First-principles data

compound	space group	theory	remark	maximum zone-center phonon frequency (no LO-TO splitting) [cm⁻¹]
AgSr2	#140	HSE06	without LO-TO splitting	114